Simulation summary

At the rev-vdW-DF2 level, Ni_5 on hydroxylated m-HfO₂(1̄11) (2.3 terminal and 2.3 bridging OH groups per nm²) (putative global minimum, unreacted with the surface) (remark: the same calculation in r2SCAN+rVV10 missed its lab check; rests on an intact structure that is metastable against reacting with the surface) shows a fragmentation energy into adsorbed clusters of 3 and 2 atoms of 1.81 eV.
At the rev-vdW-DF2 level, a supported W_5 cluster on bare α-MoO₃(010) (putative global minimum, unreacted with the surface) (remark: the same calculation in r2SCAN+rVV10 missed its lab check; may include a change of the surface itself; an atom lies within the surface; includes a change of depth between the clusters; a much lower form may have been missed; rests on an intact structure that is metastable against reacting with the surface; the program warned about an electronic state) shows a fragmentation energy into adsorbed clusters of 3 and 2 atoms of -0.59 eV.